CuAsO4 [No. 109] by SevenNet-l3i5+D3(BJ) (machine-learned potential) (remark: without LO-TO splitting) → highest phonon wavenumber at q = 0 (without LO–TO splitting) 734 cm⁻¹
Mo3Nb2Ta [No. 123], (101) facet, 6.1 Å film by r²SCAN → N(E) within ~0.2 eV of EF 0.871 states/eV per atom
AuZr8 [No. 139], (001) facet, 8.4 Å film by r²SCAN → work function Φ 3.57 eV
MoNbV2Te8 [No. 25] by PBEsol+DMFT → maximum long-time d-shell magnetic moment in the paramagnetic phase 0.906 Bohr magnetons, largest unscreened (instantaneous) d-shell local moment 2.065 Bohr magnetons, effective mass enhancement 1.719
SnMgP [No. 129], (100) facet, 8.8 Å film by PBEsol → work function Φ 3.63 eV
Au3RhHf2 [No. 99] by r2SCAN+rVV10 → N(E) within ~0.4 eV of EF 0.409 states/eV per atom
Sr6RhGa2 [P-62m], (10-10) surface, 22.9 Å film by r²SCAN → mean NN distance 3.227 Å, height difference between the highest and lowest nuclei in the film 22.97 Å, separation of the closest pair of atoms 2.989 Å
AlNiMoTa [No. 216] by AM05 (remark: doubtful: the average over energy may be far from the value at the Fermi level itself, and can even change the other way) → N(E) within ~0.4 eV of EF 0.717 states/eV per atom
Sn2Pb2S2TeSe [No. 12] by r2SCAN+rVV10 (remark: doubtful: it includes the strain energy of another functional's geometry) → formation energy referenced to the R-3m phases of PbSnSSe and PbSnSTe 12.81 meV/atom
RuMg3 [No. 139], (100) facet, 4.1 Å film by PBEsol → N(E) within ~0.2 eV of EF 0.776 states/eV per atom
Al5P4As [No. 8], (010) facet, 5.8 Å film by HSE06 → mean NN distance 2.347 Å, height difference between the highest and lowest nuclei in the film 4.446 Å, separation of the closest pair of atoms 2.315 Å
YRh2B2C [Fmmm] by MGGAC → N(E) within ~0.4 eV of EF 0.322 states/eV per atom
SnIrZr [No. 190], Al substitutional on Sn (AlSn), 1 in 12 by HSE06 → N(E) within ~0.4 eV of EF 0.254 states/eV per atom
HfSnPtSe6 [R3], sheet, 2 layers by rVV10 → energy of cleavage 0.40 J/m^2
barium pyrovanadate (Ba2V2O7) [No. 12], (110) facet, 6.2 Å film by HSE06 → valence band maximum below the vacuum level 6.46 eV
Rh2B, (001)-cut slab, about 8 Å thick, with Pd for the outermost Rh by optB88-vdW → work function Φ 5.14 eV
rhombohedral perovskite lanthanum aluminate, Ru substitutional on Al (RuAl), 12.5% Ru by PBEsol → total spin moment ms of the cell 1 Bohr magnetons, largest single-site spin moment (m_max) 0.609 Bohr magnetons
CuPd3Y4 [No. 25], La substitutional on Y (LaY) (next to 7 Pd), 1 in 16 by r2SCAN+SOC → N(E) within ~0.4 eV of EF 0.650 states/eV per atom
Co3Fe2Ge [No. 164] by mBEEF → N(E) within ~0.4 eV of EF 0.360 states/eV per atom, spin polarisation of the electronic states near the Fermi level -17.55 %, largest single-site spin moment (m_max) 3.076 Bohr magnetons
Ni3Rh3Nb2 [No. 47] by HSE06 → N(E) within ~0.4 eV of EF 0.403 states/eV per atom
NaCl-type plutonium monobismuthide, (110) facet, 11.1 Å film by LDA (remark: not the ground state) → work function Φ 3.90 eV
Pb3Ba5O8 [No. 107] by B3PW91 → calculated band gap 3.19 eV
sulfur trioxide (SO3) [No. 14], Fe substitutional on S (FeS), 1 in 8 by rVV10 → total spin moment ms of the cell 2 Bohr magnetons, largest single-site spin moment (m_max) 1.104 Bohr magnetons
SnPdHf [No. 186], neutral H interstitial (H_i), 36-atom cell by r²SCAN → maximum change in position of a host atom 0.104 Å